formation of the CO⁺/Co(SiH3)(CO)3⁻ ion pair in electron collisions with free Co(SiH3)(CO)4 molecules / r2SCAN-D4//ωB97X-D3(BJ) (remark: not checked against measurements; the double hybrid and the other functionals disagree) / thermochemical threshold energy at 0 K: 13.23 eV